We ran HSE06 on r2SCAN+rVV10 geometries on antipolar orthorhombic Pbca ZrO2 with cation fractions of 3.12% scandium and 3.12% vanadium (zero external stress, random alloy modelled by one Zr30ScVO64 SQS) (remark: not checked against measurements) and found that its calculated band gap E_g (counting any defect levels) is 3.14 eV. We ran HSE06 on r2SCAN+rVV10 geometries on titanium-doped o-Hf0.75Zr0.25O2 (Pbcn), dopant content 3.12% of cation sites (zero external stress, random alloy modelled by one Hf23Zr8TiO64 SQS) (remark: not checked against measurements) and found that its calculated band gap E_g (counting any defect levels) is 5.30 eV. When tetragonal-phase ZrO2 (P42/nmc) with substitutional carbon on 1.56% of the anion sublattice and 1.56% of oxygen sites left empty as compensating vacancies (Zr32CO62 supercell, cell shape and volume relaxed to zero stress) is calculated with HSE06 (remark: not checked against measurements), the calculated band gap E_g (counting any defect levels) is 3.91 eV. When Pca2₁ ZrO2 ((011) film, ε_xx = ε_yy = +1%, lowest unconstrained switching pathway found, 32 f.u. switched) is calculated with HSE06 on r2SCAN+rVV10 geometries (remark: the saddle is unconfirmed), the calculated band gap E_g (at the transition state) is 5.73 eV. We ran LDA on anatase TiO2 with 1 Nd for Ti and 1 interstitial H in 16 formula units (lowest arrangement found, stress-free, space group Pm) (remark: not checked against measurements; 4f levels left out) and found that its calculated band gap E_g is 2.09 eV. We ran HSE06 on r2SCAN+rVV10 geometries on antipolar orthorhombic (Pbca) ZrO2 with Sc on 6.25% of the cation sites and V on 6.25% of the cation sites (stress-free, one quasi-random Zr28Sc2V2O64 cell) (remark: not checked against measurements) and found that its calculated band gap E_g (counting any defect levels) is 3.21 eV. We ran PBEsol on polar orthorhombic (Pca21) Hf0.5Zr0.5O2 with Ga on 12.5% of the cation sites and compensating vacancies on 3.12% of the O sites (clamped to the polar phase's (001) plane at +2% biaxial strain, in its own lowest orientation, one quasi-random Hf14Zr14Ga4O62 cell) (remark: not checked against measurements) and found that its calculated band gap E_g (counting any defect levels) is 3.78 eV. We ran HSE06 on r2SCAN+rVV10 geometries on Li-doped antipolar orthorhombic Pbca HfO2 with 6.25% Li on the cation sites and 4.69% charge-compensating O vacancies on the O sites (zero external stress, random alloy modelled by one Hf30Li2O61 SQS) (remark: not checked against measurements) and found that its calculated band gap E_g (counting any defect levels) is 5.59 eV. When wurtzite-structure Zn0.67Mg0.33O with 8.33% cation-site occupancy by scandium and 4.17% charge-compensating metal-site vacancies (zero stress, one Zn26Mg16Sc4O48 SQS supercell, coherent switching path through the planar layered-hexagonal structure) is calculated with HSE06 on r2SCAN+rVV10 geometries, the calculated band gap E_g (at the transition state) is 3.22 eV. We ran r2SCAN+rVV10 on perovskite SrZrO3 with 2 Na substituting for Sr and 1 O vacancy per 8 formula units (configuration: lowest-energy found, stress: none, space group: Pm) (remark: not checked against measurements) and found that its calculated band gap E_g is 3.25 eV. When vacancy-compensated Y-doped Pca2₁ HfO2, Y on 6.25% of cation sites and vacancies on 1.56% of O sites ((001) thin film, -2% epitaxial strain, one Hf30Y2O63 SQS supercell, lowest unconstrained path found for ferroelectric switching of 32 f.u.) is calculated with HSE06 on r2SCAN+rVV10 geometries, the calculated band gap E_g (at the transition state) is 5.11 eV. We ran HSE06 on r2SCAN+rVV10 geometries on a 6-layer stack of BN in Ab Bc Ca Ab Bc Ab stacking (stacking listed bottom to top, anions in uppercase) (remark: not checked against measurements) and found that its calculated band gap E_g is 5.25 eV.